Calculated properties

Crystal  Space group  Case  Functional  Remark  Result
Pd12Ag3Cu  P4/mmm  -  DFT-r2SCAN  -  lattice parameter along the a axis 3.926 angstrom; lattice parameter c 15.68 angstrom
PdAg3  P63/mmc  -  DFT-PBEsol  -  density of states N(E) averaged over approximately EF ± 0.2 eV 0.294 states/eV per atom
Rh₄Cr  -  slab model of the (110) surface, about 13 Å thick ({210} on the underlying cubic axes)  DFT-r2SCAN  doubtful  density of states N(E) averaged over approximately EF ± 0.2 eV 1.137 states/eV per atom; spin polarization around the Fermi energy 25.72 %; maximum local spin moment 2.963 μ_B
(010)-oriented TcBa₃O₆ surface  C2/m  12.0 Å film  DFT-r2SCAN  -  electron work function 2.51 eV
CdZn4S2Se3  R3m  -  DFT-r2SCAN  -  V/N 22.6 Å³ per atom
Sr2Mg4InGa3  P-4m2  -  DFT-r2SCAN  -  lattice parameter along the a axis 4.592 angstrom; lattice parameter c 11.90 angstrom
Fe8Ir  I4/mmm  (110) surface, 12.1 Å film  DFT-r2SCAN  -  electron work function 4.79 eV
Au4Sn2Bi3  C2/m  (100) surface, 11.8 Å film  DFT-r2SCAN  doubtful  density of states N(E) averaged over approximately EF ± 0.2 eV 0.326 states/eV per atom
Mg3RhAg2  P4/mmm  Au substituting for Mg (13-fold site), 1 in 12  DFT-HSE06  -  substitutional energy 0.88 eV
VNbI₆  P3̄1m  neutral copper in an interstitial position, 24-atom cell  r²SCAN+D3(BJ)-ATM  doubtful  net spin magnetic moment per cell 5 μ_B
Al₃NiNb₂  P6₃/mmc  neutral vacancy on the aluminum sublattice, 36-atom cell, from the pure elements  r²SCAN+rVV10  doubtful: it includes the strain energy of another functional's geometry  defect formation enthalpy ΔHf 3.48 eV
Co4PtNi2  R3m  (11-20) surface, 3.8 Å film  EV93  -  density of states N(E) averaged over approximately EF ± 0.2 eV 1.226 states/eV per atom; spin polarization around the Fermi energy -70.99 %; maximum local spin moment 2.031 μ_B
BiInRbH  R3m  neutral vacancy on the bismuth sublattice, 32-atom cell  DFT (LDA)  doubtful: the moment doesn't fit the electron count, so bands are partly filled on this k-mesh  net spin magnetic moment per cell 0.524 μ_B; maximum local spin moment 0.116 μ_B
Pb₅S₃SeTe  Imm2  neutral vacancy on the sulfur sublattice (site 3 of 3), 30-atom cell  r²SCAN+rVV10  -  calculated largest gap near EF 0.317 eV; calculated energy gap between occupied and unoccupied states 0.317 eV
(010)-oriented In₃ScS₆ surface  P2₁/m  3.8 Å film  DFT-HSE06  -  calculated E_gap 2.61 eV
(010)-oriented Sn₂Ge₃Te₅ surface  Cm  8.5 Å film  DFT-HSE06  doubtful: it includes the strain energy of another functional's geometry  surface energy per unit area 0.17 J m⁻²
Bi₂PbTe₃Se  Pm  -  mBEEF  -  calculated E_gap 0.77 eV
trirutile nickel tantalate  -  -  WC  -  magnetic moment 0.22 μB/atom
Mg₅SrSe₆  C2/m  -  PET-OMAD-S (machine-learned potential)  -  formation enthalpy -1.37 eV per atom
CaCu2O3  Pmmn  H substituting for O (4-fold site), 16.7% H  r²SCAN+D3(BJ)  -  density of states N(E) averaged over approximately EF ± 0.4 eV 0.227 states/eV per atom
(110)-oriented Ni₄HfMg₃ surface  P4/mmm  8.7 Å film  DFT-PBEsol  -  surface energy per unit area 1.45 J m⁻²
Bi₄NiCo₃Zr₄  P4̄3m  -  DFT-HSE06  -  V/N 19.5 Å³ per atom
AgVO₃ (silver metavanadate)  P1  tantalum-on-vanadium substitution (site 3 of 4), 1 in 8  SCAN0  -  calculated largest gap near EF 3.610 eV; calculated energy gap between occupied and unoccupied states 3.610 eV
Mg2Cd2ZnS5  Imm2  As substituting for S (site 5 of 5), 1 in 15  r²SCAN+rVV10  doubtful: it includes the strain energy of another functional's geometry  substitutional energy 3.20 eV
Ga₈Mn₄MoTa₁₁C₈  P3m1  -  DFT-HSE06  -  density of states N(E) averaged over approximately EF ± 0.4 eV 0.269 states/eV per atom; spin polarization around the Fermi energy -18.17 %; maximum local spin moment 2.965 μ_B
LuBiO2  R-3m  (11-20) surface, 3.4 Å film  DFT-r2SCAN  -  average nearest-neighbor distance ⟨dNN⟩ 2.131 angstrom; film thickness t from the outermost nuclear positions 1.873 angstrom; shortest interatomic distance d_min 2.061 angstrom
(112̄0)-oriented Zn₂KRbP₂ surface  P3̄m1  10.1 Å film  DFT-r2SCAN  -  ionization energy 3.82 eV
GaInZnRh₄Ti  I4̄m2  -  PET-MAD-S 1.6 (machine-learned potential)  -  B0 176 GPa
PbLa₂O₅  Pbam  -  GW (G0W0@PBE)  -  calculated E_gap 1.69 eV
YSeF  P4/nmm  (100) surface, 11.5 Å film  HSEsol  -  calculated E_gap 2.37 eV
Pd₅Ti₃  P4/mmm  sodium-on-titanium substitution (next to 10 Pd and 4 Ti), 1 in 12  DFT-HSE06  -  substitutional energy 2.95 eV
NbW3Mo2C3  P3m1  neutral W vacancy (site 3 of 3), 36-atom cell  DFT-r2SCAN  -  average outward breathing displacement of the defect's nearest neighbours -0.062 angstrom; displacement d_max of the most displaced host atom 0.072 angstrom